Compound; Space group; Functional; Result
ScGa₂; Cmmm; r2SCAN meta-GGA; lowest principal value of ρ_e-ph at room temperature from the r2SCAN functional 16.75 μΩ-cm
A15 Mo₃Ge(310) slab; Pm3̄n; r2SCAN meta-GGA; WF 4.35 eV